DFT results

* interstitial H near the interface of Si3N4 on the polar faces of Al0.25Ga0.75N, 0.1 Å into the amorphous Si3N4 from interface 2, the N face, (000-1), of Al0.25Ga0.75N against Si3N4, bonded to 1 N at charge +1, bonded to 1 Si at charge -1: HISS (remark: one site in one model; a metastable level in HSE06; includes a wider rearrangement of the stack; the H stays a proton, with its electrons on the stack's own atoms; its depth differs with its charge; the same calculation in HSE06 missed its lab check) transition level above valence band of Al0.25Ga0.75N (0/-1) 2.25 eV
* Al substituting for Si near the SiO₂/Al₀.₂₅Ga₀.₇₅N interfaces on both polar faces, 1.9 Å into the amorphous SiO2 from interface 2, the N face, (000-1), of Al0.25Ga0.75N against SiO2, at a site bonded to 1 N + 3 O: r2SCAN meta-GGA (remark: one site in one model; the same calculation in HSE06 missed its lab check) transition level above valence band of Al0.25Ga0.75N (0/-1) 0.81 eV
* nitrogen vacancy near the Al₂O₃/Al₀.₂₅Ga₀.₇₅N(0001) interface, 6.1 Å into the Al0.25Ga0.75N from interface 2, the N face, (000-1), of Al0.25Ga0.75N against Al2O3, at a site bonded to 1 Al + 3 Ga: r2SCAN meta-GGA (remark: one site in one model; a metastable level in HSE06; the same calculation in HSE06 missed its lab check) transition level above valence band of Al0.25Ga0.75N (+3/+2) 0.16 eV, transition level above valence band of Al0.25Ga0.75N (+2/+1) 0.05 eV